Simulation summary

We ran transition-state theory on rev-vdW-DF2//r2SCAN+rVV10 on the reaction Ge (second layer) + Si (top layer) → Ge (top layer) + Si (second layer) (direct exchange between the top two layers; the two bonded atoms swap places directly, with no adatom or vacancy to help) on clean Si(001)-2×1, strained by +3.0% in its plane (2.51 nm² cell) (remark: not checked against measurements; a bare dimer is flat rather than buckled in some state; a higher saddle may lie on the way; a structure isn't fully relaxed; on this stretched face a flat dimer may be lower; other bonds change too) and found that its log10[k(400 °C)/s⁻¹] is 2.7, its log10[k(600 °C)/s⁻¹] is 5.2, its log10[k(800 °C)/s⁻¹] is 6.7 and its log10[k(1000 °C)/s⁻¹] is 7.8. When the reaction H* + H* → H2(g) (recombinative desorption) at neighbouring atoms of two dimers in one row (Si-H and Si-H) on otherwise unpassivated Si(001)-(2×1) (2.36 nm² cell) is calculated with transition-state theory on rev-vdW-DF2//r2SCAN+rVV10 (remark: r2SCAN+rVV10 missed its lab check on barriers; a bare dimer is flat rather than buckled in some state; the reference surface relaxed to a lower form), the log10[k(400 °C)/s⁻¹] is -0.7, the log10[k(600 °C)/s⁻¹] is 2.7, the log10[k(800 °C)/s⁻¹] is 4.8 and the log10[k(1000 °C)/s⁻¹] is 6.3. We ran transition-state theory on rev-vdW-DF2//r2SCAN+rVV10 on the reaction O-TaCl4* + SiH4 → O-TaHCl3* + SiH3Cl (ligand swap with a co-reactant; following O-H* + TaCl5 → O-TaCl4* + HCl; the grafted Ta is bonded to one O and one OH of the surface) on silanol-terminated SiO₂(101) in the α-cristobalite structure, α_OH = 4.9 OH/nm² (single silanols only) (1.63 nm² cell) (remark: not checked against measurements) and found that its log10(k/s⁻¹) from the adsorbed state at 300 °C is 3.0 and its log10(k/s⁻¹) from the adsorbed state at 400 °C is 4.3.